* zinc-blende SiGe [F-43m], B on Si's site next to a vacancy of Si, an ordered alloy, charge -1, spin 1, about Cs symmetry, nucleus: Ge with 3 Si at 2.42 Å, with the most spin: r²SCAN on HSE06 geometries Voronoi atomic spin population ρ 0.311 electrons